Calculated properties

formula  symmetry  method  result
tetragonal Ta2ZrN  I4/mmm  r2SCAN meta-GGA  current spin polarisation (positive for majority spin) 0.00 %; minimum directional plasma frequency 3.73 eV; ħω_p (largest principal component) 4.62 eV; product of bulk resistivity and electron mean free path 14.5 10⁻¹⁶ Ω m²; resistivity × electron MFP, best axis 13.2 10⁻¹⁶ Ω m²; (ρλ)_max (worst axis) 18.1 10⁻¹⁶ Ω m²
orthorhombic Rh2Mg  Pnma  r²SCAN+rVV10  current spin polarisation (positive for majority spin) 0.00 %; root mean square Fermi velocity 2.36 10⁵ m/s; minimum directional plasma frequency 3.06 eV; product of bulk resistivity and electron mean free path 12.2 10⁻¹⁶ Ω m²; resistivity × electron MFP, best axis 10.0 10⁻¹⁶ Ω m²; (ρλ)_max (worst axis) 14.2 10⁻¹⁶ Ω m²
trigonal AuPdTe4  P-3m1  r2SCAN meta-GGA  current spin polarisation (positive for majority spin) 0.00 %; minimum directional plasma frequency 6.56 eV; ħω_p (largest principal component) 6.92 eV; product of bulk resistivity and electron mean free path 9.7 10⁻¹⁶ Ω m²; resistivity × electron MFP, best axis 8.9 10⁻¹⁶ Ω m²; (ρλ)_max (worst axis) 10.2 10⁻¹⁶ Ω m²
cubic Re2Nb4N  Fd-3m  r2SCAN meta-GGA  current spin polarisation (positive for majority spin) 0.00 %; minimum directional plasma frequency 2.59 eV; ħω_p (largest principal component) 2.59 eV; product of bulk resistivity and electron mean free path 16.2 10⁻¹⁶ Ω m²; resistivity × electron MFP, best axis 16.2 10⁻¹⁶ Ω m²; (ρλ)_max (worst axis) 16.2 10⁻¹⁶ Ω m²
monoclinic Pb4KS5  C2/m  r²SCAN+rVV10  current spin polarisation (positive for majority spin) 0.00 %; root mean square Fermi velocity 2.75 10⁵ m/s; minimum directional plasma frequency 1.37 eV; product of bulk resistivity and electron mean free path 39.9 10⁻¹⁶ Ω m²; resistivity × electron MFP, best axis 29.3 10⁻¹⁶ Ω m²; (ρλ)_max (worst axis) 68.3 10⁻¹⁶ Ω m²
orthorhombic PdNi2S4  Imma  r²SCAN+rVV10  current spin polarisation (positive for majority spin) 86 %; root mean square Fermi velocity 2.98 10⁵ m/s; minimum directional plasma frequency 2.36 eV; product of bulk resistivity and electron mean free path 25.9 10⁻¹⁶ Ω m²; resistivity × electron MFP, best axis 23.6 10⁻¹⁶ Ω m²; (ρλ)_max (worst axis) 27.5 10⁻¹⁶ Ω m²
ZrGeSb  P4/nmm  r²SCAN+D4  current spin polarisation (positive for majority spin) 0.00 %; root mean square Fermi velocity 7.23 10⁵ m/s; plasma energy along the a direction 5.24 eV; plasma frequency along the b axis 5.24 eV; intraband plasma frequency for c-axis polarisation 2.32 eV; minimum directional plasma frequency 2.32 eV
tetragonal Ti2As3Se  P4mm  r2SCAN meta-GGA  current spin polarisation (positive for majority spin) 0.00 %; minimum directional plasma frequency 1.21 eV; ħω_p (largest principal component) 4.66 eV; product of bulk resistivity and electron mean free path 24.4 10⁻¹⁶ Ω m²; resistivity × electron MFP, best axis 17.3 10⁻¹⁶ Ω m²; (ρλ)_max (worst axis) 137.3 10⁻¹⁶ Ω m²
monoclinic TlAu3Li6  P2_1/m  r2SCAN meta-GGA  current spin polarisation (positive for majority spin) 0.00 %; minimum directional plasma frequency 3.07 eV; ħω_p (largest principal component) 4.33 eV; product of bulk resistivity and electron mean free path 22.0 10⁻¹⁶ Ω m²; resistivity × electron MFP, best axis 16.1 10⁻¹⁶ Ω m²; (ρλ)_max (worst axis) 28.9 10⁻¹⁶ Ω m²
trigonal SbTe  P-3m1  r2SCAN meta-GGA  current spin polarisation (positive for majority spin) 0.00 %; minimum directional plasma frequency 0.29 eV; ħω_p (largest principal component) 0.52 eV; resistivity × electron MFP, best axis 818.6 10⁻¹⁶ Ω m²; root mean square Fermi velocity 4.01 10⁵ m/s; plasma energy along the a direction 0.52 eV
cubic Os2TaTi  Fm-3m  r2SCAN meta-GGA  current spin polarisation (positive for majority spin) 0.00 %; minimum directional plasma frequency 4.59 eV; ħω_p (largest principal component) 4.59 eV; product of bulk resistivity and electron mean free path 11.0 10⁻¹⁶ Ω m²; resistivity × electron MFP, best axis 11.0 10⁻¹⁶ Ω m²; (ρλ)_max (worst axis) 11.0 10⁻¹⁶ Ω m²
orthorhombic Al2ZnNi5  Cmmm  r2SCAN meta-GGA  current spin polarisation (positive for majority spin) 0.00 %; minimum directional plasma frequency 2.68 eV; ħω_p (largest principal component) 3.96 eV; product of bulk resistivity and electron mean free path 22.8 10⁻¹⁶ Ω m²; resistivity × electron MFP, best axis 16.8 10⁻¹⁶ Ω m²; (ρλ)_max (worst axis) 32.2 10⁻¹⁶ Ω m²
rhombohedral ZnNi4Ti3  R-3m  r2SCAN meta-GGA  current spin polarisation (positive for majority spin) 0.00 %; minimum directional plasma frequency 2.71 eV; ħω_p (largest principal component) 3.09 eV; product of bulk resistivity and electron mean free path 14.9 10⁻¹⁶ Ω m²; resistivity × electron MFP, best axis 13.8 10⁻¹⁶ Ω m²; (ρλ)_max (worst axis) 17.7 10⁻¹⁶ Ω m²
cubic HgBiCs2I6  Fm-3m  r²SCAN+rVV10  current spin polarisation (positive for majority spin) 0.00 %; root mean square Fermi velocity 7.04 10⁵ m/s; minimum directional plasma frequency 2.47 eV; product of bulk resistivity and electron mean free path 58.6 10⁻¹⁶ Ω m²; resistivity × electron MFP, best axis 58.6 10⁻¹⁶ Ω m²; (ρλ)_max (worst axis) 58.6 10⁻¹⁶ Ω m²
Sr2ZrNb4O9  P4/mmm  r2SCAN meta-GGA  current spin polarisation (positive for majority spin) 0.00 %; minimum directional plasma frequency 0.83 eV; ħω_p (largest principal component) 2.59 eV; product of bulk resistivity and electron mean free path 45.4 10⁻¹⁶ Ω m²; resistivity × electron MFP, best axis 33.6 10⁻¹⁶ Ω m²; (ρλ)_max (worst axis) 150.8 10⁻¹⁶ Ω m²
rhombohedral GaCuSr2  R3m  r2SCAN meta-GGA  current spin polarisation (positive for majority spin) 18 %; minimum directional plasma frequency 2.87 eV; ħω_p (largest principal component) 3.34 eV; product of bulk resistivity and electron mean free path 26.2 10⁻¹⁶ Ω m²; resistivity × electron MFP, best axis 25.4 10⁻¹⁶ Ω m²; (ρλ)_max (worst axis) 27.9 10⁻¹⁶ Ω m²